Computed values

Zn2SnO4 (P4122) with H on 1.56% of the O sites (7.7×10²⁰ cm⁻³), periodic array of neutral dopants, site beside 3 Zn and 1 Sn, at the undoped r2SCAN lattice, site symmetry 1, no spin-orbit coupling
functional: LAK on r2SCAN geometries
remark: not checked against measurements
calculated host bandgap before doping: 2.267 eV

interstitial H defect in the near-interface region of an Al₂O₃/4H-SiC(0001) stack, 2.5 Å into the 4H-SiC from interface 2, the C face, (000-1), of 4H-SiC against Al2O3, bonded to 1 C + 1 Si at charge +1, bonded to 1 C at charge -1
functional: HSE06
remark: one site in one model; a metastable level; this method missed its lab check
trap energy E_T − E_V for the 0/-1 transition, with respect to the a-Al₂O₃ valence band: 4.31 eV
E_c − E(0/-1), amorphous Al₂O₃: 1.13 eV

Q³ α-cristobalite SiO₂(101) surface (4.9 SiOH nm⁻²), band of the symmetric Si-C stretch of CH3 bonded to Si (mixed with the symmetric Si-O stretch of O bonded to two Si; one mode per cell) at the reacting site before the step O-SiMe3* + GaMe3 → O-GaMe2* + SiMe4 (earlier: SiMe3(NMe2) binds at O-H and loses NMe2 as HNMe2), supercell cross-section 1.6 nm²
functional: rev-vdW-DF2
remark: such values missed their lab check in r2SCAN+rVV10; less sure, as it couples to atoms that were held
harmonic vibrational frequency: 579 cm-1

Rh(100) + 7.0 Cl/nm² (adsorbed on the bare surface), 1.15 nm^2 surface supercell
functional: r2SCAN+rVV10
remark: from a provisional projection; its electronic state is in doubt; r2SCAN+rVV10's magnetism here may be an artefact
Cl-Rh ICOHP (avg.), added Cl attached to 4 Rh: -1.41 eV
⟨ICOBI⟩(Cl–Rh), added Cl, CN_Rh = 4: 0.19

AbC AbC parallel bilayer, CdI₂-type ZnBr₂ on ZrSe₂, atomic planes listed from the bottom, A/B/C for anions, layers strained to share one in-plane unit cell
functional: optB86b-vdW
remark: not checked against measurements
ΔV (top vacuum − bottom vacuum): 115.5 mV
rigid-layer shear mode frequency: 15.8 cm-1
layer-breathing mode (LBM) frequency for rigid layers: 30.4 cm-1

amorphous In-Zn mixed oxide with a molar In-to-Zn ratio of 1:1, In atom (bonded to 5 O at 2.04 to 2.33 Å), pristine, quenched model 7
functional: r2SCAN
remark: such values missed their lab check, which had only other elements; a learned potential made the glass
¹¹⁵In C_Q: 237 MHz
EFG tensor asymmetry: 0.57

Ir self-diffusion along the coincidence interface of Ir(111) with Ti-terminated TiN(111), lattices matched 16:13 by surface cells, in-plane rotation 13.9°, TiN lattice strained to fit by 0.8% and 0.8%
functional: PBEsol
remark: the same calculation in r2SCAN missed its lab check; an idealized interface; metastable, as the host can rebuild around the defect
vacancy formation energy E_v^f (Ir): 1.47 eV

hexagonal cadmium selenide (CdSe) (space group P6₃mc), (101̄0) surface plane, Cd atom 0.84 Å beneath the top atom of a 18.8 Å wurtzite slab, relaxed with 1×1 periodicity, cleaved between layers separated by 2.50 Å, Cd and Se exposed on each face
functional: r2SCAN
outward displacement from the ideal bulk position: -0.63 angstrom
magnitude of the lateral shift from the unrelaxed bulk position: 0.45 angstrom
QTAIM atomic charge: 0.75 e
minimum Cd-Se distance: 2.529 angstrom

an In dangling bond (backed by two P and one O) near the interface of Al2O3 on In-terminated InP(001), 0.5 Å into the InP from interface 1, the upper cation-terminated (001) face of InP against Al2O3, total charge 0, reaction: In• + HCl → In-Cl + H
functional: r2SCAN
remark: one path at one site in one model; not checked against measurements
E(separated products) − E(separated reactants): 0.56 eV

Ru thermal ALD on Ru(0001) with Ru(TMM)(CO)₃ as the precursor and HCHO as the co-reactant, doses: 10 Pa for 2 s then 100 Pa for 10 s, with 5 s purges, tmm: trimethylenemethane
functional: a mean-field microkinetic model on rev-vdW-DF2 (worse than guessing on published processes)
remark: this model missed its lab check; the model has no sink for the precursor's carbon, so any that stays limits growth; by-products leave only because the model's crowding weakens their binding; self-limited growth, with solid C favoured; the precursor alone deposits more if its residues can form a compound
net GPC (Ru, 400 °C): 2.8 atoms/nm²

initially bare rutile SnO2(110), after replacing 4.7 O per nm² by S, reaction O(surface) + H2S(g) → S(surface) + H2O(g), 1.29 nm² cell
functional: rev-vdW-DF2//r2SCAN+rVV10
remark: not checked against measurements; sensitive to the slab's thickness
mean differential reaction energy over the range from zero to this coverage: -0.56 eV
mean energy change of the reaction on going from 3.1 nm⁻² to this coverage: -0.52 eV

cubic yttrium oxide, Si–Si defect pair (Si_{Y}–Si_{Y}), charge +1, spin 1/2, on the Y site with 6 O at a mean 2.28 Å and the Y site with 6 O at a mean 2.28 Å, about C1 symmetry, nucleus: Y with 6 O at 2.17 to 2.56 Å, with the most spin
functional: DD-PBE0 on HSE06 geometries
remark: this charge is never the stable one
atomic spin population (Voronoi partitioning): 0.279 electrons

monolayer of MoS2, then modified (S replaced by 2 O: 2.9 per nm²), recoil ejection of SO from the surface, whole SO group kicked along the outward surface normal, 2 S–O bonds to the surface, group's S atom 0.87 Å below the topmost atom, 1.40 nm² cell, 0 K
functional: HSE06 on r2SCAN geometries
remark: not checked against measurements
ΔE for removal of neutral SO to infinity (all atoms frozen): 4.20 eV

amorphous HfO2 with 6.7 OH per nm², loss peak (mostly the O-H stretch of hydrogen-bonded OH bonded to two Hf) in the infrared difference spectrum (after less before, reacting groups only, field normal to the surface, 20 cm-1 line width) of the step O-HfCl3* + H2O → O-HfCl2(OH)* + HCl (earlier: HfCl4 binds at O-H and loses Cl as HCl), 1.2 nm² cell
functional: r2SCAN+rVV10
remark: not checked against measurements; one small patch, and a learned potential made the glass; the product may have lower forms
decrease in IR intensity per cell (single-line equivalent, matched by peak height): 290 km/mol

interstitial H near the interface of amorphous Al2O3 on SnO(001), 0.0 Å into the SnO from interface 1, bonded to 1 O at charge +1, bonded to 1 Sn at charge -1, Fermi level at the VBM of SnO, against H2 molecules
functional: HSE06+D3(BJ)
remark: one site in one model; not checked against measurements
formation energy of the -1 charge state: 1.15 eV

cubic cobalt (Co) (space group Fm3̄m), shear plane (111), shear direction [11̄0], remaining stresses zero
functional: RPBE
remark: the same calculation in PBEsol missed its lab check
ideal shear strength (ISS) taken as the first peak in true stress: 4.80 GPa

amorphous In-Zn oxide (In:Zn = 5:1), O atom (bonded to 3 In and 1 Zn; 2.47 Å from the defect) at an O vacancy holding one H (charge -1; as H on metal; the missing O was bonded to 3 In; nearest metals In at 1.7 Å, In at 1.9 Å, In at 2.3 Å, Zn at 3.0 Å and In at 3.8 Å)
functional: r2SCAN
remark: such values missed their lab check; a learned potential made the glass; it may ionize in a larger cell; metals trap two of the electrons, and in HSE06 such forms are almost never as stable as charge +1
C_Q(¹⁷O): 2.08 MHz
EFG tensor asymmetry: 0.78

amorphous indium gallium zinc oxide with an atomic ratio of In:Ga:Zn = 2:3:1, In atom (bonded to 6 O at 2.11 to 2.39 Å), pristine, quenched model 8
functional: r2SCAN
remark: such values missed their lab check, which had only other elements; a learned potential made the glass; the sign means little, as η is near 1
¹¹⁵In C_Q: -145 MHz
EFG tensor asymmetry: 0.98

the aqueous half-reaction [TiOF(H2O)4]⁺ + e⁻ ⇌ [TiF(OH)2(H2O)3]
functional: ωB97M-V/SMD//B3LYP-D4 with 12 explicit outer waters
remark: the method's mean absolute error on like measurements is 0.19 V
standard redox potential (vs. SHE): -0.30 V

bare Ir(111) surface, N atom (in C2H6N; bonded to 2 C, and to 2 Ir of the surface) of the adsorbed product of the step Ti(NMe2)3* → Ti(NMe2)2* + NMe2* (earlier: Ti(NMe2)4 dissociates at its bond to NMe2), coverage = 0.98/nm2
functional: r2SCAN ΔSCF on r2SCAN+rVV10 geometries
remark: not checked against measurements; the product may have lower forms
N 1s binding energy shift with respect to N bound to 2 C and one Ti in gas-phase TDMAT (work function of the adsorbate-free surface added): 1.41 eV
initial-state part of the N 1s shift (relative to N bonded to 2 C and Ti in gaseous Ti(NMe2)4, after adding the adsorbate-free surface's work function): 4.11 eV
final-state (screening) part of the N 1s shift (relative to N bonded to 2 C and Ti in gaseous Ti(NMe2)4, after adding the adsorbate-free surface's work function): -2.70 eV

HfO₂ with an interfacial layer of SiO₂ on Si₀.₇₅Ge₀.₂₅(001) strained to match silicon, Ge atom (bonded to 3 Si at 2.38 to 2.48 Å; 2.2 Å from the defect's centre; 3.2 Å into the Si0.75Ge0.25 from the Si0.75Ge0.25/SiO2 interface at the channel's upper face) at a Si vacancy (charge -1; spin moment 1 μB; 1.7 Å into the Si0.75Ge0.25 from the Si0.75Ge0.25/SiO2 interface at the channel's upper face) in a stack
functional: HSE06 ΔSCF
remark: atoms' shifts narrowly missed their lab check; one small model of the interface; the alloy is an ordered stand-in; the mean of any spin-split line; atoms move off their sites
Ge 2p CLS vs. the same atom with the defect absent: -1.02 eV

reaction Ru(cyclo[C(CH2CH2)CHCHCHCH])(EtCp)* → Ru(EtCp)* + cyclo[C(CH2CH2)CHCHCHCH]* on Al/Ru-terminated RuAl(110)
functional: harmonic transition-state theory on r2SCAN+rVV10//rev-vdW-DF2
remark: the same calculation in rev-vdW-DF2 missed its lab check on barriers; the slab's lower magnetic state isn't used
common logarithm of the rate constant of the back reaction in s⁻¹ per site, at 300 °C and unit coverages: 0.5

Co substituting for Ni at the Σ9 (221)[1-10] symmetric tilt grain boundary in CsCl-type NiAl, substituting on the most open Ni site, one solute atom per 0.74 nm²
functional: r2SCAN
remark: not checked against measurements
energy of the segregated solute minus that of the solute on a substitutional site in bulk NiAl: 0.26 eV

otherwise H-covered diamond(110), reaction CH3* → CH2* + H* (decomposition of an adsorbed fragment; the group's H moves to a surface C atom that is bonded to its site) at two bonded surface atoms (C-CH3 and bare C), 1.07 nm² cell
functional: transition-state theory on HSE06-D3(BJ)//r2SCAN+rVV10 with a ωB97M-V cluster correction
remark: r2SCAN+rVV10 missed its lab check on barriers
log10 of the first-order rate constant for barrier crossing in 1/s at 700 °C: 4.6
log10 of the first-order rate constant for barrier crossing in 1/s at 900 °C: 6.1
log10 of the first-order rate constant for barrier crossing in 1/s at 1100 °C: 7.1

bond-breaking step that turns adsorbed CH₃C(CH₂)NCCHN into adsorbed CH₃C(CH)NCCHN plus hydrogen adatom on Co/Si-terminated CoSi₂(110)
functional: rev-vdW-DF2
remark: this method missed its lab check
forward barrier E_a,fwd, referenced to the adsorbed reactant: 0.33 eV

Zn-doped GaP (F-43m, 3.9×10²⁰ cm⁻³, 1.56% of Ga sites substituted), non-SOC calculation, ordered array of neutral impurities, host at its undoped r2SCAN lattice constants
functional: TASK on r2SCAN geometries
remark: not checked against measurements
rms hole–impurity matrix element times supercell volume at momentum transfer 0.50 Å⁻¹, 0.20 eV from the band edge: 39 eV Å³

Ge-doped AlSb (F-43m, 6.25% of Sb sites substituted, 1.1×10²¹ cm⁻³), periodic impurity array (q = 0), undoped r2SCAN+rVV10 latt. params., w/o SOC
functional: HSE06 on r2SCAN geometries
remark: not checked against measurements
position of the L conduction-band minimum relative to E_c before doping: 0.191 eV
conduction valley shift (E_L − E_c)_doped − (E_L − E_c)_undoped: -0.013 eV
CBM-referenced Gamma-valley energy of the dopant-free host: 0.524 eV
change from undoped to doped in the band-edge-referenced energy of the conduction valley at k = 0: -0.045 eV

pristine Au(111), band of the antisymmetric N-C stretch of CH3 bonded to N (mixed with the rock of CH3 bonded to N; one mode per cell) at the reacting site after the step SiMe3(NMe2) → SiMe3* + NMe2*, supercell cross-section 1.2 nm²
functional: rev-vdW-DF2
remark: the real surface's full reconstruction is left out; the product may have lower forms
average length of the stretching bonds: 1.464 angstrom

HfZrO4 (space group Pc), Si on Hf's site next to Sr on Hf's site, polar orthorhombic phase, Hf and Zr in alternate (001) planes, charge -1, spin 1/2, about C1 symmetry, nucleus: Zr with 7 O at 2.05 to 2.27 Å, 2.27 Å from the atom with the most spin
functional: PBEsol on HSE06 geometries
remark: this charge is never the stable one; the isotropic part lacks core polarization
⁹¹Zr anisotropic hyperfine coupling constant b (A∥ = a + 2b): 0.28 MHz

near-interface O vacancy in SiO₂/Si(110), interface 2, depth 2.6 Å into a-SiO₂, 2 silicon neighbors
functional: TASK
remark: one site in one model; the carrier is trapped on other atoms nearby; its rebonding leaves an atom further out short of a bond; the same calculation in HSE06 missed its lab check
effective correlation energy U_eff at charge state +1: -1.38 eV

Ge(001)-2×1 with all other surface sites capped by H, gain peak (mostly the symmetric stretch of H bonded to B and Ge) in the infrared difference spectrum (after less before, reacting groups only, field normal to the surface, 20 cm-1 line width) of the step B2H6(g) → BH3* + BH3(g) (at the two atoms of one dimer (bare Ge and bare Ge)), supercell cross-section 2.6 nm²
functional: r2SCAN+rVV10
remark: the product may have lower forms
harmonic vibrational frequency: 1537 cm-1

the reaction SiFCH3* → CH3* + SiF* on Si/Ti-terminated Ti5Si3(0001)
functional: RPBE//rev-vdW-DF2
remark: not checked against measurements; the program warned about an electronic state
energy change of the surface reaction, each species adsorbed on its own: -0.14 eV